* isolated W adatom on Au(111) under 1.5% biaxial tensile strain: transition-state theory on PBEsol with r2SCAN+rVV10's prefactor (remark: not checked against measurements; the adatom is metastable, as it's lower once it enters or rearranges the surface) rate constant k_hop(25 °C) per path, easiest direction 1.1e+10 s⁻¹, rate constant k_hop(100 °C) per path, easiest direction 3.2e+10 s⁻¹, rate constant k_hop(250 °C) per path, easiest direction 1.1e+11 s⁻¹
* a single Au adatom on bare InAs(110): transition-state theory on r2SCAN+rVV10 (remark: this method missed its lab check on barriers; the adatom is metastable, as it's lower once it enters or rearranges the surface; the program warned about an electronic state; only a scale, as the barrier is under 3 kT) rate constant k_hop(250 °C) per path, easiest direction 7.2e+10 s⁻¹, rate constant k_hop(400 °C) per path, easiest direction 1.3e+11 s⁻¹
* lone Na adatom on the Ru(0001)-(1×1)-H surface with H at the fcc sites: transition-state theory on r2SCAN+rVV10 (remark: this method missed its lab check on barriers; only a scale, as the barrier is under 3 kT) rate constant k_hop(250 °C) per path, easiest direction 3.1e+11 s⁻¹, rate constant k_hop(400 °C) per path, easiest direction 5.4e+11 s⁻¹
* isolated rhenium atom adsorbed on the graphene basal plane: transition-state theory on PBEsol (remark: the same calculation in r2SCAN+rVV10 missed its lab check on barriers; assumes that the spin changes freely along the path; functionals disagree on its spin; the prefactor is assumed, and may be tenfold off) rate constant k_hop(25 °C) per path, easiest direction 10000 s⁻¹, rate constant k_hop(100 °C) per path, easiest direction 740000 s⁻¹, rate constant k_hop(250 °C) per path, easiest direction 1.1e+08 s⁻¹, rate constant k_hop(400 °C) per path, easiest direction 1.8e+09 s⁻¹